{"formula": "the reaction CH3CH(CH3)OH* → CH3CH(CH3)O* + H* on Ir(111) precovered with 1.9 (Cp) per nm²", "case": "1.61 nm² cell", "xc": "rev-vdW-DF2", "remark": "this method missed its lab check on clean surfaces' barriers; the layer has a lower arrangement that the search missed", "transition-state energy relative to the adsorbed reactant [eV]": 0.59}
{"formula": "reaction MoO2(acac)2* → MoO2(CH3C(O)CC(CH3)O)(acac)* + H* on Mo(110) precovered with 1.7 acac per nm²", "case": "1.75 nm² cell, acac: acetylacetonate", "xc": "RPBE//rev-vdW-DF2", "remark": "the barrier may be too high, as the path starts above the reactants' lowest state; the layer rearranges into a higher form than its reference, and a lower one may exist; the search may have missed a lower arrangement of the layer", "transition-state energy relative to the adsorbed reactant [eV]": 0.97, "apparent activation energy relative to the gas-phase reactant [eV]": -0.24, "coverage-induced shift of the transition-state energy from its clean-surface value, both relative to the gas phase [eV]": 1.80}
{"formula": "AlCl3* dissociation into AlCl2* and Cl* on Al-terminated Al3Ta(110) with 15.1 preadsorbed F atoms per nm²", "case": "slab cell with a surface area of 1.4 nm²", "xc": "optB88-vdW//rev-vdW-DF2", "remark": "the same calculation in rev-vdW-DF2 missed its lab check on clean surfaces' barriers; the surface itself rearranges; the layer rearranges into a lower form than its reference; it may split as it lands; counts from the reactant's rearranged layer; the search may have missed a lower arrangement of the layer; may include a further rebuilding of the surface", "transition-state energy relative to the adsorbed reactant [eV]": 0.17}
{"formula": "N2H4* → 2 NH2* at an Rh(111) surface covered beforehand by 1.9 (EtCp) per square nanometre", "case": "slab cell with a surface area of 1.57 nm²", "xc": "RPBE//rev-vdW-DF2", "transition-state energy relative to the adsorbed reactant [eV]": 0.88, "reverse barrier height, E_b,rev, from products at infinite separation on the surface [eV]": 1.55}